Formula, Symmetry, Functional, Result
tetragonal CdIn, I4₁md, r2SCAN, "ω_p,min over all directions 7.02 eV; maximum directional plasma frequency ω_p,max 7.59 eV; Drude plasma frequency for E ∥ a 7.59 eV; ω_p (E ∥ b) 7.59 eV; ħω_p,c 7.02 eV; square root of the Fermi-surface average of v_F² 12.77 10⁵ m/s"
monoclinic Ta₃SeS₈, P2₁/m, r2SCAN, "ω_p,min over all directions 1.05 eV; maximum directional plasma frequency ω_p,max 8.00 eV; Drude plasma frequency for E ∥ a 8.00 eV; ω_p (E ∥ b) 3.50 eV; ħω_p,c 1.49 eV; square root of the Fermi-surface average of v_F² 8.95 10⁵ m/s"
tetragonal TiPd₃, I4/mmm, PBEsol, "ω_p,min over all directions 3.65 eV; maximum directional plasma frequency ω_p,max 4.26 eV; Drude plasma frequency for E ∥ a 3.65 eV; ω_p (E ∥ b) 3.65 eV; ħω_p,c 4.26 eV; square root of the Fermi-surface average of v_F² 3.96 10⁵ m/s"
SrC6F, P-6m2, r2SCAN, "ω_p,min over all directions 1.68 eV; maximum directional plasma frequency ω_p,max 5.83 eV; square root of the Fermi-surface average of v_F² 7.47 10⁵ m/s; ρλ product 16.4 10⁻¹⁶ Ω m²; ρλ along the best axis 11.7 10⁻¹⁶ Ω m²; worst-axis ρλ product 79.9 10⁻¹⁶ Ω m²"
Cu9Al3Ge, P-43m, r2SCAN, "ω_p,min over all directions 3.52 eV; maximum directional plasma frequency ω_p,max 3.52 eV; Drude plasma frequency for E ∥ a 3.52 eV; ω_p (E ∥ b) 3.52 eV; ħω_p,c 3.52 eV; square root of the Fermi-surface average of v_F² 5.60 10⁵ m/s"
YTe3, Cmcm, r2SCAN, "ω_p,min over all directions 0.43 eV; maximum directional plasma frequency ω_p,max 7.31 eV; Drude plasma frequency for E ∥ a 7.11 eV; ω_p (E ∥ b) 0.43 eV; ħω_p,c 7.31 eV; square root of the Fermi-surface average of v_F² 14.58 10⁵ m/s"
tetragonal Sr₂₁La₆O₂₆, I4/mmm, r2SCAN, "ω_p,min over all directions 2.19 eV; maximum directional plasma frequency ω_p,max 2.42 eV; Drude plasma frequency for E ∥ a 2.42 eV; ω_p (E ∥ b) 2.42 eV; ħω_p,c 2.19 eV; square root of the Fermi-surface average of v_F² 4.22 10⁵ m/s"
cubic Li₃Pd₄Be₁₆Al, P4̄3m, r2SCAN, "ω_p,min over all directions 3.78 eV; maximum directional plasma frequency ω_p,max 3.78 eV; Drude plasma frequency for E ∥ a 3.78 eV; ω_p (E ∥ b) 3.78 eV; ħω_p,c 3.78 eV; square root of the Fermi-surface average of v_F² 5.46 10⁵ m/s"
Mo5Ru3Al2, P4/mmm, r2SCAN, "ω_p,min over all directions 2.68 eV; maximum directional plasma frequency ω_p,max 4.94 eV; Drude plasma frequency for E ∥ a 4.94 eV; ω_p (E ∥ b) 4.94 eV; ħω_p,c 2.68 eV; square root of the Fermi-surface average of v_F² 5.14 10⁵ m/s"